{"compound": "monoclinic HfO₂", "space_group": "P2₁/c, #14", "system": "In-for-Hf substitution next to an In-for-Hf substitution, most stable geometry for each charge state", "method": "DD-r2SCAN", "remark": "not checked against measurements", "minimum principal component of the elastic dipole tensor for q = 0 (positive = expansive) [eV]": 1.6, "middle principal value of the elastic dipole tensor P_ij at q = 0 (positive = expands the crystal) [eV]": 8.8, "highest principal component of the elastic dipole tensor, P_max (charge state 0, positive for expansion of the host) [eV]": 14.7}
{"compound": "theta-Al₂O₃", "system": "Al monovacancy next to a Ca-for-Al substitution, most stable configuration on the diffusion path", "method": "GGA-PBEsol", "remark": "depends on the cell's size; a rival form or path lies close; not checked against measurements", "min eig(P_ij), elastic dipole tensor, q = -4, E_F − E_VBM = 0 (positive for expansion) [eV]": -3.2, "intermediate principal component of the defect elastic dipole in charge state -4, Fermi energy at the valence-band maximum, positive for a defect that expands the host [eV]": 16.2, "largest principal value of the elastic dipole tensor in charge state -4 with the Fermi level at the VBM (positive for lattice expansion) [eV]": 32.4}
{"compound": "4H-SiC", "system": "N interstitial defect next to an As-for-Si substitution, most stable geometry for each charge state", "method": "HSE", "remark": "the pair may not be bound; not checked against measurements", "min eig(P_ij), elastic dipole tensor, q = +2, E_F − E_VBM = 0 (positive for expansion) [eV]": 9.1, "intermediate principal component of the defect elastic dipole in charge state +2, Fermi energy at the valence-band maximum, positive for a defect that expands the host [eV]": 14.1, "largest principal value of the elastic dipole tensor in charge state +2 with the Fermi level at the VBM (positive for lattice expansion) [eV]": 32.1}
{"compound": "cubic Y₂O₃", "space_group": "Ia3̄, #206", "system": "O monovacancy next to a Zr-for-Y substitution, most stable geometry for each charge state", "method": "HSE", "remark": "the supercell may bias an open shell's anisotropy; not checked against measurements", "minimum principal component of the elastic dipole tensor for q = 0 (positive = expansive) [eV]": -5.0, "middle principal value of the elastic dipole tensor P_ij at q = 0 (positive = expands the crystal) [eV]": -2.7, "highest principal component of the elastic dipole tensor, P_max (charge state 0, positive for expansion of the host) [eV]": -0.9}
{"compound": "monoclinic ZrO2", "space_group": "P21/c", "system": "Ge on Zr's site next to Sr on Zr's site, in its lowest form at each charge", "method": "DD-r2SCAN", "remark": "the pair may not be bound; not checked against measurements", "min eig(P_ij), elastic dipole tensor, q = -4, E_F − E_VBM = 0 (positive for expansion) [eV]": 21.6, "intermediate principal component of the defect elastic dipole in charge state -4, Fermi energy at the valence-band maximum, positive for a defect that expands the host [eV]": 30.3, "largest principal value of the elastic dipole tensor in charge state -4 with the Fermi level at the VBM (positive for lattice expansion) [eV]": 46.5}
{"compound": "rhombohedral LaAlO₃", "space_group": "R3̄c, #167", "system": "H interstitial defect next to a N-for-O substitution, most stable geometry for each charge state", "method": "DD-r2SCAN", "remark": "rough, as the host's stress is far from linear; not checked against measurements", "minimum principal component of the elastic dipole tensor for q = 0 (positive = expansive) [eV]": 2.9, "middle principal value of the elastic dipole tensor P_ij at q = 0 (positive = expands the crystal) [eV]": 6.0, "highest principal component of the elastic dipole tensor, P_max (charge state 0, positive for expansion of the host) [eV]": 11.5}
{"compound": "wurtzite AlN", "system": "Ti-for-Al substitution next to an O-for-N substitution, most stable geometry for each charge state", "method": "DD-r2SCAN", "remark": "not checked against measurements", "min eig(P_ij), elastic dipole tensor, q = -1, E_F − E_VBM = 0 (positive for expansion) [eV]": 1.3, "intermediate principal component of the defect elastic dipole in charge state -1, Fermi energy at the valence-band maximum, positive for a defect that expands the host [eV]": 15.8, "largest principal value of the elastic dipole tensor in charge state -1 with the Fermi level at the VBM (positive for lattice expansion) [eV]": 16.3}
{"compound": "α-quartz SiO2", "space_group": "P3221", "system": "B on Si's site next to Zr on Si's site, in its lowest form at each charge", "method": "HSE", "remark": "the supercell may bias an open shell's anisotropy; not checked against measurements", "minimum principal component of the elastic dipole tensor for q = 0 (positive = expansive) [eV]": -4.4, "middle principal value of the elastic dipole tensor P_ij at q = 0 (positive = expands the crystal) [eV]": 2.7, "highest principal component of the elastic dipole tensor, P_max (charge state 0, positive for expansion of the host) [eV]": 6.4}